Computed values

| formula | space group | system | functional | result |
|---|---|---|---|---|
| FePd₃(112) surface | No. 139 | FePd₃-terminated, with FePd₃ beneath | DFT-r2SCAN | Δz of surface Fe (positive away from the slab center) -0.17 angstrom; Δz of surface Pd (positive away from the slab center) 0.01 angstrom |
| τ7-Fe₂Al₃Si₃(010) surface | - | Al-terminated, with Fe₄Al₄Si₆ beneath | DFT-r2SCAN | Δz of surface Al (positive away from the slab center) -0.30 angstrom |
| double perovskite Sr₂YIrO₆(010) surface | No. 14 | O-terminated, with O and Sr beneath | DFT-r2SCAN | Δz of surface O (positive away from the slab center) -0.37 angstrom |
| Ta₃Ge(110) surface | No. 82 | Ta-terminated, with Ta, Ta and Ge beneath | DFT-r2SCAN | Δz of surface Ta (positive away from the slab center) -0.33 angstrom |
| NaHoGeO₄(101) surface | No. 62 | terminated by half a layer of Na, with 3 O beneath | DFT-r2SCAN | Δz of surface Na (positive away from the slab center) -0.30 angstrom |
| LaCoSi3 | I4mm | (100) surface, ending in LaCoSi3 over LaCoSi3 | DFT-r2SCAN | Δz of surface La (positive away from the slab center) -0.02 angstrom; Δz of surface Co (positive away from the slab center) -0.16 angstrom |
| LiMgInMo₃O₁₂(001) surface | No. 2 | terminated by 3 O, with In beneath | DFT-r2SCAN | Δz of surface O (positive away from the slab center) -0.02 angstrom |
| Be(H₂PO₂)₂(104) surface | No. 92 | H-terminated, with H₄O beneath | r2SCAN+rVV10 | Δz of surface H (positive away from the slab center) -0.15 angstrom |